a bilayer of WSSe (Se-W-S from the bottom) on WSSe (S-W-Se from the bottom) midway between AbA BcB and AbA CaC stacking, under a vertical pressure of 2 GPa, sites lettered from the bottom, anions in capitals; rev-vdW-DF2 (remark: not checked against measurements; sensitive to the choice of valence shells); ΔH relative to AbA BcB 26.35 meV per unit cell; interlayer separation measured between the facing planes of atoms 3.129 Å